First-principles data

r2SCAN+rVV10 predicts that ReMo3S5Se3 (Pm) (remark: doubtful: it includes the strain energy of another functional's geometry) has an energy of mixing from Mo4S5Se3 and Re4S5Se3 in the Pm structure of 27.62 meV/atom.